formula, system, functional, remark, half the slab's total excess 2D stress along the 3.19 Å lattice vector (tensile positive) [N/m], excess in-plane normal force per unit width per face perpendicular to the 3.19 Å cell edge (positive in tension) [N/m], magnitude of the excess shear force per unit length per face along the 3.19 Å cell edge [N/m]
"free-standing wz-GaN(0001) (bulk space group P6_3mc, thickness of 10 cation layers)", no adsorbates, r2SCAN+rVV10, not checked against measurements; the relaxation didn't fully converge; includes the effect of the field from its faces' net charge, -2.43, -2.46, 0.02